PBEsol (partly with r2SCAN force constants) + T-matrix and Boltzmann transport gives interstitial As in 4H-SiC (4H host, orientation-averaged, 1×10²⁰ defects per cm³ in charge state +5, scattering by free electrons and holes omitted) (remark: the same calculation in r2SCAN missed its lab check on dopants that give free carriers; the defect's scattering is probably a little low; from a small supercell, whose images affect the defect strongly) a κ_lat at 300 K with defect-induced IFC changes alone (defect mass set to zero) of 227 W m-1 K-1.